First-principles data

We ran HSE06 on N on O's site in YOF (P21/c) and found that its triple donor level (+2/+3) above E$_{v}$ is 0.90 eV, its triple donor level (+2/+3) below E$_{c}$ is 5.76 eV, its transition level (0/+2) above E$_{v}$ is 1.93 eV, its transition level (0/+2) below E$_{c}$ is 4.73 eV, its acceptor ionization energy (-1/0) is 2.48 eV and its acceptor level (-1/0) below E$_{c}$ is 4.18 eV.
When a P monovacancy (V$_\text{P}$) in monoclinic CdSbP (#5) is calculated with DD-RSH-CAM, the donor level (0/+1) above E$_{v}$ is 0.65 eV and the donor ionization energy (0/+1) is 0.00 eV.
We ran HSE06 on the complex formed by a Li interstitial and a Hf monovacancy (Li$_\text{i}$–V$_\text{Hf}$) in monoclinic HfO$_{2}$ (#14) (remark: the atom fills the vacancy) and found that its transition level (-3/-1) above E$_{v}$ is 1.70 eV and its transition level (-3/-1) below E$_{c}$ is 3.98 eV.
We ran HSE06 on C replacing O (C$_\text{O}$) in monoclinic CaP$_{2}$O$_{6}$ (#9) (site 4a at 0.11 0.1 0.54) and found that its double acceptor level (-2/-1) above E$_{v}$ is 5.10 eV and its double acceptor level (-2/-1) below E$_{c}$ is 2.60 eV.
We ran r2SCAN+rVV10 with HSE06 band edges on a S-on-Se antisite (S$_\text{Se}$) in monoclinic ordered SrSe$_{0.2}$S$_{0.8}$ (#12) and found that its donor level (0/+1) above E$_{v}$ is 0.00 eV and its donor ionization energy (0/+1) is 3.29 eV.
We ran HSE06 on a N-on-Zn antisite (N$_\text{Zn}$) in tetragonal Ca$_{2}$ZnN$_{2}$ (#139) and found that its transition level (+1/+3) above E$_{v}$ is 0.42 eV and its transition level (+1/+3) below E$_{c}$ is 1.23 eV.
When La replacing Ca (La$_\text{Ca}$) in orthorhombic Ca$_{3}$In$_{2}$As$_{4}$ (#58) (site 4g at 0.28 0.2 0) is calculated with r2SCAN+rVV10 with HSE06 band edges, the donor level (0/+1) above E$_{v}$ is 0.87 eV and the donor ionization energy (0/+1) is 0.01 eV.
When Te vacancy in Bi6GeTe10 (R-3m) (site 6c at 0 0 0.18) is calculated with DD-RSH-CAM, the transition level (0/+2) above E$_{v}$ is 0.29 eV and the transition level (0/+2) below E$_{c}$ is 0.47 eV.
We ran r2SCAN with HSE06 band edges on Ba vacancy in BaCaO2 (Pnma) (remark: further charges may be stable) and found that its transition level (-1/+2) above E$_{v}$ is 0.13 eV, its transition level (-1/+2) below E$_{c}$ is 4.14 eV, its double acceptor level (-2/-1) above E$_{v}$ is 1.03 eV and its double acceptor level (-2/-1) below E$_{c}$ is 3.24 eV.
When Ge replacing Sb (Ge$_\text{Sb}$) in orthorhombic PtSiSb (#61) is calculated with HSE06, the acceptor ionization energy (-1/0) is 0.00 eV and the acceptor level (-1/0) below E$_{c}$ is 0.38 eV.
We ran HSE06 on Cl replacing Se (Cl$_\text{Se}$) in monoclinic BaSe$_{2}$ (#15) and found that its transition level (-1/+1) above E$_{v}$ is 0.75 eV and its transition level (-1/+1) below E$_{c}$ is 0.89 eV.
When In replacing Cd (In$_\text{Cd}$) in orthorhombic Cd$_{2}$ZnSe$_{3}$ (#44) is calculated with r2SCAN+rVV10 with HSE06 band edges, the donor level (0/+1) above E$_{v}$ is 1.69 eV and the donor ionization energy (0/+1) is 0.02 eV.